| Crystal | Space group | System | Functional | Remark | Result |
|---|---|---|---|---|---|
| amorphous mixed oxide of indium, gallium and zinc in the atomic proportions 1:2:1 | - | O atom (bonded to 2 Ga and 1 Zn at 1.87 to 1.93 Å), defect-free, quenched sample 7 | LAK on r²SCAN geometries | such values missed their lab check; a learned potential made the glass | ¹⁷O QCC (C_Q) 4.63 MHz |
| SiH3Cl* → SiH3* + Cl* on Ni/Si-terminated NiSi(111) with 0.6 iPr-dad per nm² | - | 1.54 nm² cell, iPr-dad: 1,4-diisopropyl-1,4-diazabutadiene | harmonic transition-state theory on RPBE//rev-vdW-DF2 | the saddle is mainly another motion than the bond's breaking; further bonds break past the saddle | log10 of the reverse reaction rate per site in s⁻¹ at unit coverages and 300 °C -1.2; log10 γ (reaction probability per gas-phase collision with the surface, no blocking by the layer, 300 °C) -6.8 |
| Si4O5N2 on Si(001) | - | O atom (bonded to 2 Si at 1.62 Å with an angle of 175°; 4.9 Å from the defect's centre; 0.5 Å into the amorphous Si4O5N2 from the interface) at an O vacancy (charge 0; 4.7 Å into the amorphous Si4O5N2 from the interface) in a stack | HSE06 ΔSCF | atoms' shifts narrowly missed their lab check; one small model of the interface | O 1s chemical shift from the average binding energy in the bulk-like region of the amorphous Si4O5N2 in the absence of the defect -0.68 eV |
| one Si atom on free-standing graphene with a 21.8° tilt boundary of pentagons and heptagons | - | - | rev-vdW-DF2 on r²SCAN+rVV10 geometries | barely checked against measurements; a lower site may be missing | E(host) + E(free atom) − E(host + atom) at the lowest-energy site 1.72 eV; deepest-site energy with respect to the adsorbed atom on the undefected layer -1.04 eV |
| the product complex of the gas-phase ligand exchange ZrF4 + SiH2I2 → ZrF3I + SiH2FI | - | singlet | ωB97X-D3(BJ) | - | ΔS with respect to the free reactants at 298 K and 1 bar -142.8 J/(mol K); sum of Hirshfeld atomic charges Σq over the fragment from reactant 1 -0.11 e |
| SiH2Cl2* → SiHCl2* + H* step on Si-terminated NbSi2(10-12) at a CH3 precoverage of 7.8 nm⁻² | - | 1.53 nm² cell | harmonic transition-state theory on rev-vdW-DF2 | this method missed its lab check on clean surfaces' barriers; the surface itself rearranges; the layer rearranges into a higher form than its reference, and a lower one may exist; may include a further rebuilding of the surface; the barrier may be far too high, as the top wasn't joined to the reactant; no saddle, as the path falls straight to the products | log10 of the reverse reaction rate per site in s⁻¹ at unit coverages and 300 °C 2.3 |
| ordered Hf0.5Zr0.5O2 | Pc | Ga_Hf–H_i pair, polar orthorhombic phase, Hf and Zr in alternate (001) planes, charge -1, spin 1/2, about C1 symmetry, nucleus: Zr with 7 O at 2.03 to 2.28 Å, 3.28 Å from the atom with the most spin | r²SCAN on HSE06 geometries | this charge is never the stable one; the isotropic part lacks core polarization; in a test radical the isotropic part was over 25% off the all-electron value | axial hyperfine parameter b of ⁹¹Zr (defined by A∥ = a + 2b) -0.48 MHz |
| β-gallium sesquioxide | - | Mn_Ga defect, octahedral Ga site, charge +1, 3 unpaired electrons, no free-carrier scattering, 1e20 defects/cm³, averaged over directions | PBEsol (partly with r²SCAN force constants) + T-matrix and Boltzmann transport | the same calculation in r2SCAN missed its lab check on dopants that give free carriers; leaves out scattering by the defect's spin or reorientation | lattice thermal conductivity κL at 300 K in the mass-only approximation for defect scattering 16.9 W/m·K |
| the reaction Ti(CH3)Cl3* → Ti(CH2)Cl3* + H* on Al-terminated γ-TiAl(110) precovered with 3.7 CH3CH(CH2)CH3 per nm² | - | 1.37 nm² cell | rev-vdW-DF2 | the barrier may be too high, as the path starts above the reactants' lowest state; the surface itself rearranges; the layer rearranges into a higher form than its reference, and a lower one may exist; may include a further rebuilding of the surface | length of the breaking C-H bond in the transition state 1.48 Å; abs(ν_imag) at the TS, rigid slab 1055 cm^-1; net atomic Bader charges summed over the adsorbate in the transition state -2.42 e; ZPE correction to Ea,fwd -0.18 eV |
| m-hafnium(IV) oxide | - | W_Hf–H_i pair, charge -1, spin 1, about C1 symmetry, nucleus: O with 3 Hf at 2.07 to 2.16 Å and 1 W at 2.67 Å, 2.67 Å from the atom with the most spin | r²SCAN on HSE06 geometries | in a test radical the isotropic part was over 25% off the all-electron value | ¹⁷O hyperfine coupling (Axx + Ayy + Azz)/3 -22.0 MHz; A_dip(¹⁷O) (A∥ = A_iso + 2A_dip) -3.21 MHz |
| Ge_db (back-bonded to three O) near the interface of a nitrided GeO2 film on a Ge(001) substrate | - | 5.1 Å into the amorphous GeO2 from interface 1, total charge 0, reaction: Ge• + HF → Ge-F + H | LC-ωPBE | one path at one site in one model; the released atom ends up bonded, not free; an end point may not be fully relaxed; the path dips below its end; not checked against measurements | energy difference between final and initial states, E_f − Ei -0.15 eV |
| amorphous In-Ga-Zn oxide (In:Ga:Zn = 1:3:6) | - | In atom (bonded to 6 O; 3.46 Å from the defect) at interstitial H (charge +1; as a hydroxyl; nearest metals Ga at 2.4 Å, Ga at 2.5 Å, Zn at 2.6 Å, Zn at 2.7 Å and Ga at 2.9 Å) | r²SCAN | such values missed their lab check, which had only other elements; a learned potential made the glass | QCC C_Q for In-115 222 MHz; quadrupolar asymmetry parameter ηQ 0.82 |